Calculations on RhGe$_4$ (P3$_1$21) with isotropic Eliashberg theory in r2SCAN yield a r2SCAN-based critical temperature within the isotropic Migdal–Eliashberg formalism of 2.2 K. As measured, RhGe4 (P3121) has a superconducting temperature of 2.5 K (hexagonal).